DFT results

When a neutral Ga antisite on the Al site in EuGa2Al2 (I4/mmm, #139) (25-atom simulation cell) is calculated with PBEsol, the electronic density of states near the Fermi level (within about 0.4 eV) is 0.839 states/eV per atom, the spin polarization near the Fermi level is 60.83 %, the total spin magnetic moment of the cell is 34.72 μ_B and the maximum local spin moment is 6.797 μ_B.
We ran HSE12 on Sr7Bi3O2 (I4/mmm, #139) and found that its electronic density of states near the Fermi level (within about 0.4 eV) is 0.366 states/eV per atom.
We ran HISS on Au on the Ni site in Y2PtNiC (P4/mmm, #123) (1 in every 6 substituted) and found that its electronic density of states near the Fermi level (within about 0.4 eV) is 0.346 states/eV per atom.
When Lu on the Sc site in Mg2Sc3Pd3 (P6_3/mcm, #193) (1 in every 12 substituted) is calculated with PBEsol, the electronic density of states near the Fermi level (within about 0.4 eV) is 0.741 states/eV per atom.
When Sc2AgAuAl2 (P3, #143) is calculated with r2SCAN+D3(BJ)-ATM, the electronic density of states near the Fermi level (within about 0.4 eV) is 0.359 states/eV per atom.
We ran r2SCAN on a neutral missing Ni atom (next to 4 Ga and 8 Ni) in PtNi5Ga2 (I4/mmm, #139) (32-atom simulation cell) and found that its electronic density of states near the Fermi level (within about 0.4 eV) is 0.685 states/eV per atom, its spin polarization near the Fermi level is -50.06 %, its total spin magnetic moment of the cell is 7.426 μ_B and its maximum local spin moment is 0.568 μ_B.
When In3AsSb2 (C2/m) is calculated with HSE06, the electronic density of states near the Fermi level (within about 0.4 eV) is 0.302 states/eV per atom.
We ran r2SCAN on Te on the Sb site (next to 1 Mo, 1 P and 2 W) in WMoP2Sb2 (Cm, #8) (x_Te = 12.5%) and found that its electronic density of states near the Fermi level (within about 0.4 eV) is 0.267 states/eV per atom.
We ran PBEsol on Hf2NiSi2 (P4/mbm, #127) and found that its electronic density of states near the Fermi level (within about 0.4 eV) is 0.393 states/eV per atom.
When Au on the Pt site in CrPtPd6 (P4/mmm, #123) (1 in every 4 substituted) is calculated with vdW-DF-C09, the electronic density of states near the Fermi level (within about 0.4 eV) is 1.386 states/eV per atom, the spin polarization near the Fermi level is 31.33 % and the maximum local spin moment is 2.873 μ_B.
We ran HSE06 on NbFeB4 (P6/mmm, #191) and found that its electronic density of states near the Fermi level (within about 0.4 eV) is 0.226 states/eV per atom.
When a neutral O vacancy in Zr3GaO (Cmcm) (30-atom cell) is calculated with HSE06, the electronic density of states near the Fermi level (within about 0.4 eV) is 0.464 states/eV per atom.
When Ni on the Fe site in UFe2B6 (Immm, #71) (x_Ni = 25%) is calculated with rMS-RPBEl, the electronic density of states near the Fermi level (within about 0.4 eV) is 0.679 states/eV per atom, the spin polarization near the Fermi level is 22.53 %, the total spin magnetic moment of the cell is 2.072 μ_B and the maximum local spin moment is 1.152 μ_B.
We ran PBEsol on Pb substituting for Sb in Yb4Rh7Sb6 (Im-3m) (1 in 24) (remark: doubtful: two programs disagree under PBEsol) and found that its electronic density of states near the Fermi level (within about 0.4 eV) is 3.825 states/eV per atom.
When a neutral Mo vacancy (next to 10 Mo and 4 Ta) in Ta2Mo5 (R-3m) (28-atom cell) is calculated with HSE06, the electronic density of states near the Fermi level (within about 0.4 eV) is 0.479 states/eV per atom.
When HfZr2Fe2Co7 (C2) is calculated with PBEsol, the electronic density of states near the Fermi level (within about 0.4 eV) is 1.280 states/eV per atom, the spin polarization near the Fermi level is -26.42 %, the maximum local spin moment is 1.786 μ_B and the mixing energy relative to HfZr2Co9 and HfZr2Fe9 in the R-3m structure is 2.724 meV/atom.
When Ag2Ti2HfS6 (P-31m) is calculated with SCAN+rVV10, the electronic density of states near the Fermi level (within about 0.4 eV) is 0.564 states/eV per atom.
When TaNb7N12 (Pm, #6) is calculated with PBEsol (remark: doubtful: the cells may differ in a second way, such as a distortion that only some of them made, so their differences needn't come from the stated change), the electronic density of states near the Fermi level (within about 0.4 eV) is 0.281 states/eV per atom and the mixing energy relative to Ta2N3 and Nb2N3 in the Pnma structure is -0.571 meV/atom.
When Sc3FeC3 (Cmcm, #63) is calculated with PBEsol, the electronic density of states near the Fermi level (within about 0.4 eV) is 0.616 states/eV per atom, the spin polarization near the Fermi level is 0.31 % and the maximum local spin moment is 0.277 μ_B.
We ran r2SCAN on Pb substituting for W in WRh3 (P63/mmc) (1 in 6) and found that its electronic density of states near the Fermi level (within about 0.4 eV) is 0.698 states/eV per atom.
We ran HSE06 on I on the Se site in ScSe (P-6m2, #187) (1 in every 18 substituted) and found that its electronic density of states near the Fermi level (within about 0.4 eV) is 0.827 states/eV per atom.
We ran PBEsol on Nb on the In site (site 2 of 2) in Ti2In5 (P4/mbm, #127) (x_Nb = 10%) and found that its electronic density of states near the Fermi level (within about 0.4 eV) is 0.755 states/eV per atom.
When neutral O at an interstitial site in LaThPt4Si4 (C2/m, #12) (30-atom simulation cell) is calculated with r2SCAN+rVV10, the electronic density of states near the Fermi level (within about 0.4 eV) is 0.426 states/eV per atom.
We ran PBEsol on Al on the Zn site (next to 2 Ga and 1 Zn) in Hf2Zn3Ga (Pmm2, #25) (1 in every 18 substituted) and found that its electronic density of states near the Fermi level (within about 0.4 eV) is 0.424 states/eV per atom.
When Nb14RuPt (Cmmm, #65) is calculated with LDA, the electronic density of states near the Fermi level (within about 0.4 eV) is 0.964 states/eV per atom.
We ran optB86b-vdW on LaTa2Ge2C (P4/mmm, #123) and found that its electronic density of states near the Fermi level (within about 0.4 eV) is 0.552 states/eV per atom.
When a neutral O vacancy in BaCuO2 (P4/mmm) (32-atom cell) is calculated with r2SCAN, the electronic density of states near the Fermi level (within about 0.4 eV) is 0.196 states/eV per atom.
We ran HSE12s on Ta2W2S7Se (Cm, #8) and found that its electronic density of states near the Fermi level (within about 0.4 eV) is 0.196 states/eV per atom.
When Ir3Ni4 (I4/mmm, #139) is calculated with HSE06, the electronic density of states near the Fermi level (within about 0.4 eV) is 0.826 states/eV per atom.
When LaY3Ag4O4 (I4mm, #107) is calculated with PBEsol, the electronic density of states near the Fermi level (within about 0.4 eV) is 0.224 states/eV per atom and the mixing energy relative to LaAgO and YAgO in the P4/nmm structure is 4.532 meV/atom.
We ran r2SCAN+SOC on Ta on the Nb site (site 2 of 2) in Nb3SnS6 (P6_322, #182) (1 in every 12 substituted) and found that its electronic density of states near the Fermi level (within about 0.4 eV) is 0.323 states/eV per atom.
When As on the Te site in 1T-HfTe2 (1 in every 18 substituted) is calculated with rVV10, the electronic density of states near the Fermi level (within about 0.4 eV) is 0.239 states/eV per atom.